Crystal; Case; Functional; Remark; Mean energy of the majority-spin Se p level in the valence band (above the valence band edge) [eV]; Bottom of the majority-spin Se p level in the valence band (above the valence band edge) [eV]; Top of the majority-spin Se p level in the valence band (above the valence band edge) [eV]; Filling of the majority-spin Se p level in the valence band [%]; Share on Se of the majority-spin Se p level in the valence band [%]
Se-doped AlN (P63mc, 6.25% of N sites substituted, 3.0×10²¹ cm⁻³); periodic array of neutral dopants, at the undoped r2SCAN lattice, no spin-orbit coupling; HSE06 on r2SCAN geometries; "not checked against measurements; the structure may be peculiar to so small a cell"; -0.30; -0.53; -0.17; 100; 30